Calculated properties

Calculations on the Pd7B3(30-31) surface [P63mc] with r2SCAN meta-GGA yield a γ_surf of 1.69 J m-2.
With r2SCAN meta-GGA, we obtain for Li15PdTe8 [F-43m] a density of 3.75 g/cm³, an energy above the lowest-energy combination of other phases of 54 meV atom⁻¹, a crystal binding energy relative to isolated atoms of 3.00 eV atom⁻¹ and a density of states at the Fermi level of 0.26 per eV per atom.